Compound & Space group & System & Method & Remark & Seebeck coefficient at 300 K (doping 1e+18 per cm³) [μV/K] & Seebeck coefficient at 300 K (doping 1e+19 per cm³) [μV/K] & Seebeck coefficient at 300 K (doping 1e+20 per cm³) [μV/K] & Seebeck coefficient at 300 K (doping 1e+21 per cm³) [μV/K] \\
\hline
AgAl$_{3}$As$_{2}$Se$_{2}$ & P-4m2 & p-type transport & r2SCAN+SOC & - & 583 & 390 & 220 & 91 \\
CaLa2Ta2N6 & I4/mmm & electrons & r2SCAN+SOC & The undoped crystal's own electrons and holes change the coefficient by 10 μV/K or more up to 10¹⁹ per cm³ at 600 K and up to 10¹⁹ at 900 K, and the second set's often at heavier doping and lower temperature too. Those values hang on the gap, and on giving electrons and holes the same relaxation time. r2SCAN usually makes a gap too narrow. HSE06 gives these bands a gap of 0.78 eV & -410 & -220 & -78 & -27 \\